Within r²SCAN, yttrium dissolved at low concentration in SrRh2Ga2 (No. 70) (remark: it replaces Sr; with a chemical potential of -0.93 eV for the replaced atom) is found to have an enthalpy of dissolution of the solute from its elemental form of -0.83 eV.

Within r²SCAN, sulfur dissolved at low concentration in Fe4Pt (No. 87) (remark: it replaces Fe; with a chemical potential of -0.06 eV for the replaced atom) is found to have an enthalpy of dissolution of the solute from its elemental form of 0.81 eV.

Within r²SCAN, iron dissolved at low concentration in Zr4CuP (No. 124) (remark: it replaces P; with a chemical potential of -3.6 eV for the replaced atom) is found to have an enthalpy of dissolution of the solute from its elemental form of -0.67 eV.

Tin dissolved at low concentration in body-centered cubic Nb was studied in r²SCAN (remark: it replaces Nb), where its enthalpy of dissolution of the solute from its elemental form equals -0.82 eV, its dissolution enthalpy under solute-saturated conditions equals 0.09 eV, its solute-induced volume change equals 2.8 Å³ per solute atom and its strongest solute–vacancy binding energy among neighboring sites equals 0.48 eV.

A dilute Mo solute in Ca2Zn15Ga2 (R-3m) was studied in r²SCAN (remark: it replaces Ga; with a chemical potential of -0.25 eV for the replaced atom), where its enthalpy of dissolution of the solute from its elemental form equals 1.08 eV.

Within r²SCAN, hafnium dissolved at low concentration in La2Ni2In (No. 55) (remark: it replaces La; with a chemical potential of -0.37 eV for the replaced atom) is found to have an enthalpy of dissolution of the solute from its elemental form of -0.04 eV.

Within r²SCAN, indium dissolved at low concentration in La3Ni3Zn (No. 63) (remark: it replaces Zn; with a chemical potential of -0.55 eV for the replaced atom) is found to have an enthalpy of dissolution of the solute from its elemental form of -0.84 eV.

Within r²SCAN, palladium dissolved at low concentration in La4Rh3 (No. 220) (remark: it replaces Rh; with a chemical potential of -1.44 eV for the replaced atom) is found to have an enthalpy of dissolution of the solute from its elemental form of -1.61 eV.

Copper dissolved at low concentration in Ni2Ta9S6 (No. 189) was studied in r²SCAN (remark: it replaces Ni; with a chemical potential of -0.58 eV for the replaced atom), where its enthalpy of dissolution of the solute from its elemental form equals 0.18 eV.

Strontium dissolved at low concentration in C54 TiGe2 was studied in r²SCAN (remark: it replaces Ti; with a chemical potential of -1.33 eV for the replaced atom), where its enthalpy of dissolution of the solute from its elemental form equals 2.19 eV.

Within r²SCAN, tin dissolved at low concentration in CaAu3Ga (No. 205) (remark: it replaces Ga; with a chemical potential of -0.59 eV for the replaced atom) is found to have an enthalpy of dissolution of the solute from its elemental form of -0.09 eV.

A dilute Mn solute in AuCu3-type YTl3 (Pm-3m) was studied in r²SCAN (remark: it replaces Tl; with a chemical potential of -0.07 eV for the replaced atom), where its enthalpy of dissolution of the solute from its elemental form equals 0.56 eV.

Platinum dissolved at low concentration in CoRu3 (No. 187) was studied in r²SCAN (remark: it replaces Co; with a chemical potential of 0.0 eV for the replaced atom), where its enthalpy of dissolution of the solute from its elemental form equals -0.64 eV.

Tin dissolved at low concentration in Co4Pt5 (No. 139) was studied in r²SCAN (remark: it replaces Pt; with a chemical potential of -0.18 eV for the replaced atom), where its enthalpy of dissolution of the solute from its elemental form equals -0.43 eV.

A dilute Sr solute on Ta's site in AlB2-type TaB2 (P6/mmm) was studied in r²SCAN (remark: with a chemical potential of -1.32 eV for the replaced atom), where its enthalpy of dissolution of the solute from its elemental form equals 1.81 eV.

Within r²SCAN, arsenic dissolved at low concentration in face-centered cubic Ir (remark: it replaces Ir) is found to have an enthalpy of dissolution of the solute from its elemental form of 1.50 eV, a dissolution enthalpy under solute-saturated conditions of 2.34 eV, a solute-induced volume change of 1.3 Å³ per solute atom and a strongest solute–vacancy binding energy among neighboring sites of 0.48 eV.

Platinum dissolved at low concentration in η2-CuAl was studied in r²SCAN (remark: it replaces Cu; with a chemical potential of -0.32 eV for the replaced atom), where its enthalpy of dissolution of the solute from its elemental form equals -2.20 eV.

Within r²SCAN, platinum dissolved at low concentration in Cr2AlC MAX phase (remark: it replaces Al; with a chemical potential of -0.51 eV for the replaced atom) is found to have an enthalpy of dissolution of the solute from its elemental form of -0.77 eV.

Arsenic dissolved at low concentration in CoNi3Si4 (No. 11) was studied in r²SCAN (remark: it replaces Si; with a chemical potential of -0.31 eV for the replaced atom), where its enthalpy of dissolution of the solute from its elemental form equals 0.30 eV.

Within r²SCAN, vanadium dissolved at low concentration in C40 TaGe2 (remark: it replaces Ta; with a chemical potential of -0.67 eV for the replaced atom) is found to have an enthalpy of dissolution of the solute from its elemental form of -0.35 eV.

Strontium dissolved at low concentration in Cu3Au-type Mn3Ge was studied in r²SCAN (remark: it replaces Mn; with a chemical potential of -0.05 eV for the replaced atom), where its enthalpy of dissolution of the solute from its elemental form equals 3.09 eV.

A dilute As solute in Ni4Ge3Si (P21/m) was studied in r²SCAN (remark: it replaces Si; with a chemical potential of -0.53 eV for the replaced atom), where its enthalpy of dissolution of the solute from its elemental form equals -0.06 eV.

Within r²SCAN, copper dissolved at low concentration in NbRuP (No. 62) (remark: it replaces Ru; with a chemical potential of -0.57 eV for the replaced atom) is found to have an enthalpy of dissolution of the solute from its elemental form of 0.77 eV.

Within r²SCAN, arsenic dissolved at low concentration in Co3Ga2Ge (No. 65) (remark: it replaces Ge; with a chemical potential of -0.21 eV for the replaced atom) is found to have an enthalpy of dissolution of the solute from its elemental form of 0.23 eV.